DFT results

r²SCAN+rVV10 predicts that NaGaI4 (Pc) has a density ρ of 4.04 g/cm^3 and a cohesive energy (E_coh) of 2.50 eV atom⁻¹. r²SCAN+D4 predicts that SiHI (P21/m) has an E_f of -0.13 eV atom⁻¹. r²SCAN+rVV10 predicts that BaNH (No. 62) has a magnetization M of 0.00 Bohr magnetons per atom. r²SCAN+rVV10 predicts that LiInSe2 (Pna21) has a density ρ of 4.48 g/cm^3, a decomposition energy ΔEd (compound minus competing phases) of -54 meV atom⁻¹ and a cohesive energy (E_coh) of 3.44 eV atom⁻¹. Experiment gives it a density of 4.47 g/cm³ (orthorhombic). a calculation of effective masses (r²SCAN on HSE06's structure, without spin-orbit coupling) gives PbTa2O6 (P-31m) an averaged hole mass from the r2SCAN meta-GGA of 0.69 m_e, an electron effective mass for density of states calculations of 2.64 m_e, a minimum directional electron effective mass of 0.77 m_e, a m*e along the heaviest axis of 1.13 m_e, an energy separation to the next conduction band at the CBM of 0.74 eV and a hole DOS mass of 0.68 m_e. r²SCAN+rVV10 gives RbIBr2 (Pnma) a mean atomic volume of 36.1 A^3/atom. DFT (r2SCAN) gives Fe3AgN (Pm-3m) a maximum local magnetic moment of 2.58 μ_B, a magnetization of 1.61 T, a magnitude of the spin polarization at the Fermi level of 79 % and an energy by which FM order is favored over the best competing order of 40.5 meV per magnetic atom. a calculation of effective masses (r²SCAN on HSE06's structure, without spin-orbit coupling) predicts that NbSr2O3N (No. 71) has a larger of mean me* and mean mh* at the r²SCAN level of 0.38 m_e.